IrSnTe₄ (space group C2/m), +3% uniaxial strain along [001]
functional: DFT-PBEsol
remark: without LO-TO splitting
highest-frequency Γ mode without LO–TO splitting: 169 1/cm

stannite Cu₂HgSiTe₄ (space group I4̄2m), +3% biaxial strain in the (110) plane
functional: PET-MAD-S 1.6+D3(BJ) (machine-learned potential)
lowest optical-branch frequency at the BZ center (negative for an imaginary mode): 33.29 1/cm

In₂AlGaB₂As₆ (space group P1)
functional: DFT-PBEsol
remark: doubtful: the gap is so narrow that the bands may be inverted
harmonic mean of the directional hole effective masses: 0.091 m_0

GaAlN₂ (space group P3m1)
functional: RPA@r²SCAN
formation energy per atom: -1.12 eV/atom